DFT results

[SCC-DFTB (tight binding)] 4H-Ag [P63/mmc], (0001) surface, 16.3 Å film: surface energy per unit area = 1.1 J m⁻² [measured: Ag (Fm-3m): mean surface energy = 1.12 J/m² (polycrystal)]
[rev-vdW-DF2] Ta2O5 [Pmmn], (010) surface, 19.5 Å film (remark: doubtful: it includes the strain energy of another functional's geometry): surface energy per unit area = 0.8 J m⁻²
[r²SCAN] (100) niobium phosphide surface [I41md, #109], 10.0 Å thick film (remark: doubtful: it includes the strain energy of another functional's geometry): surface energy per unit area = 2.8 J m⁻²
[LDA] (11-20) Hg2SSe surface [P3m1, #156], 6.4 Å thick film (remark: doubtful: it includes the strain energy of another functional's geometry): surface energy per unit area = 0.3 J m⁻²
[RPBE] (100) BaCdSbF surface [P4/nmm, #129], 9.1 Å thick film (remark: doubtful: it includes the strain energy of another functional's geometry): surface energy per unit area = 0.4 J m⁻²
[PBEsol] VAlO3 [R-3], (0001) surface, 18.2 Å film: surface energy per unit area = 1.7 J m⁻²
[PET-OMat-S (machine-learned potential)] GeSiO4 [P-421m], (001) surface, 11.2 Å film: surface energy per unit area = 2.3 J m⁻²
[PBE] Ag3CuSn2 [Immm], (010) surface, 4.2 Å film (remark: doubtful: it includes the strain energy of another functional's geometry): surface energy per unit area = 0.8 J m⁻²